[r²SCAN] solid solution of chlorine in iridium at a temperature of 550 K: segregation free energy at grain boundaries (ΔF_seg) = -1.973 eV, segregation energy at the most favorable site = -2.087 eV, change in crystal volume due to one solute atom = 4.091 Å3
[r²SCAN] solid solution of nitrogen in cobalt at a temperature of 750 K: segregation free energy at grain boundaries (ΔF_seg) = -0.748 eV, segregation energy at the most favorable site = -1.147 eV, change in crystal volume due to one solute atom = 6.264 Å3